{"formula": "ordered MgZr0.5Ti0.5O3", "sg": "P4/mmm", "xc": "PBEsol", "Voigt–Reuss–Hill shear modulus [GPa]": 78.43, "VRH Young's modulus [GPa]": 205.3, "elastic modulus C11 [GPa]": 281.0, "elastic modulus C12 [GPa]": 169.6, "elastic modulus C13 [GPa]": 90.13}
{"formula": "ordered Si0.5Ge0.5", "sg": "R-3m", "xc": "GFN1-xTB (tight binding)", "Voigt–Reuss–Hill shear modulus [GPa]": 38.38, "VRH Young's modulus [GPa]": 98.66, "elastic modulus C11 [GPa]": 133.3, "elastic modulus C12 [GPa]": 50.40, "elastic modulus C13 [GPa]": 45.46, "elastic modulus C33 [GPa]": 139.5}
{"formula": "Sn2SiGeO8", "sg": "I-4", "xc": "MACE-MPA-0+D3(BJ) (machine-learned potential)", "Voigt–Reuss–Hill shear modulus [GPa]": 58.52, "VRH Young's modulus [GPa]": 160.6, "elastic modulus C11 [GPa]": 385.8, "elastic modulus C12 [GPa]": 208.0, "elastic modulus C13 [GPa]": 145.1, "elastic modulus C33 [GPa]": 228.0}
{"formula": "GaAl2P3 (gallium aluminum phosphide)", "sg": "Imm2", "xc": "GFN1-xTB (tight binding)", "Voigt–Reuss–Hill shear modulus [GPa]": 37.71, "VRH Young's modulus [GPa]": 95.37}
{"formula": "cubic cesium lead fluoride", "xc": "PBEsol", "Voigt–Reuss–Hill shear modulus [GPa]": 17.47, "VRH Young's modulus [GPa]": 46.38, "elastic modulus C11 [GPa]": 93.90, "elastic modulus C12 [GPa]": 20.15, "elastic modulus C44 [GPa]": 10.04}
{"formula": "Sn2GeSi", "sg": "P-4m2", "xc": "PET-MAD-S 1.6 (machine-learned potential)", "Voigt–Reuss–Hill shear modulus [GPa]": 24.27, "VRH Young's modulus [GPa]": 63.34, "elastic modulus C11 [GPa]": 90.75, "elastic modulus C12 [GPa]": 28.48, "elastic modulus C13 [GPa]": 43.29, "elastic modulus C33 [GPa]": 75.22}
{"formula": "ZrCrNbN3 (zirconium chromium niobium nitride)", "sg": "Imm2", "xc": "MACE-MPA-0 (machine-learned potential)", "Voigt–Reuss–Hill shear modulus [GPa]": 71.24, "VRH Young's modulus [GPa]": 192.9, "Poisson's ratio (Voigt–Reuss–Hill average)": 0.354, "polycrystalline longitudinal sound velocity [km/s]": 6.627, "transverse acoustic velocity v_T in polycrystalline form [km/s]": 3.153, "θ_D^el [K]": 478.6}
{"formula": "SrInSn intermetallic", "sg": "P63/mmc", "xc": "vdW-DF-C09", "Voigt–Reuss–Hill shear modulus [GPa]": 21.72, "VRH Young's modulus [GPa]": 54.56, "elastic modulus C11 [GPa]": 72.59, "elastic modulus C12 [GPa]": 36.33, "elastic modulus C13 [GPa]": 23.50, "elastic modulus C33 [GPa]": 42.33}